{"compound": "cubic Ca₃AuN", "space_group": "Pm3̄m, no. 221", "method": "r²SCAN+SOC", "density of electronic states g(E) within roughly 0.2 eV on either side of the Fermi level [states/eV per atom]": 0.402}